tetragonal LaRhNiGa2 intermetallic (I-4m2), keeping the SrRhNiGa2 lattice
functional: LDA (VWN)
near-Fermi-level density of states (DOS, window half-width ≈ 0.2 eV): 0.702 states/eV per atom

orthorhombic CuSi2P3 (Imm2), 9 GPa
functional: r2SCAN
cell length a: 3.597 Å
length of lattice vector b: 10.77 Å
c-axis lattice parameter: 5.128 Å
density ρ: 3.554 g cm⁻³
average distance from each atom to its closest neighbor: 2.184 Å
distance from copper to the closest atom in its first coordination shell: 2.199 Å

hexagonal SrMg3Cu2 intermetallic (P6/mmm), keeping the SrMg3Ag2 lattice
functional: r2SCAN
average distance from each atom to its closest neighbor: 2.981 Å
average of the 6 shortest interatomic distances from the Cu site: 2.879 Å

trigonal magnesium zinc telluride (MgZnTe2) (P-31m)
functional: r2SCAN
remark: doubtful: the cell and its end members may not have kept one structure
mixing enthalpy with respect to P63/mmc MgTe and P63/mmc ZnTe: 21.60 meV per atom